First-principles data

formula, symmetry, method, remark, "normalized volume derivative of the magnetic moment, (V/M)(dM/dV)", incompressibility K [GPa]
La2MnIr4Ge3, P-4m2, r2SCAN, -, 0.66, 154
La4Fe2Sn5, P-1, r2SCAN, -, 0.52, 58.6
GdMgIn, P-62m, r2SCAN, -, 0.05, 55.8
Ta2VFe, P4/mmm, r2SCAN, -, 5.87, 182
Ba3Sc2TaO9, P-3m1, r2SCAN, -, 0.45, 148
LaFeCoGe2, I-4m2, r2SCAN, -, 0.99, 96.5
Ti6Mn5Ru, Immm, r2SCAN, -, 4.91, 80.0
Ta2Mn3Fe, R-3m, r2SCAN, -, 2.21, 172
La5Fe2B6, R-3m, r2SCAN, -, 1.85, 44.7
CoNi3, Pmm2, r2SCAN, -, 0.51, 223
La3VN5, I4/mcm, r2SCAN, -, 1.11, 132
NdMnGeH, P4/nmm, r2SCAN, 4f moments left out, 0.42, 77.0
Fe2CuAl2, R-3m, r2SCAN, -, 0.75, 144
SrCu4Au3O12, Im-3, r2SCAN, -, 0.54, 182
Ba4CaMg, P4/mmm, r2SCAN, -, 0.13, 10.9
Ba4Nb4O11, Cmmm, r2SCAN, -, 1.24, 156